Calculated properties

HSE06 ΔSCF on r2SCAN+rVV10 geometries gives a surface Hf atom (bonded to 4 O and 2 F, and to O of the adsorbate; 1.0 Å below the adsorbate-free surface's top heavy atom) beside reacted hexafluoroacetylacetone (enol) (split into C5HF6O2 (on Hf) and H (on O)) on (001) facet of monoclinic-phase HfO2, fluorinated to 7.6 bridging F per nm² (coverage 0.95 × 10¹⁴ cm⁻²) (remark: its lab check passed, but had no case like this; one of several forms of this termination; the surface is metastable, as it has a lower form; its calibration, in a metal, may not carry over; other products may be lower; less sure for a transition metal in a compound) a core-level Hf 4f7/2 binding energy (from the vacuum level of the adsorbate-free surface, calibrated to one measured line) of 22.71 eV.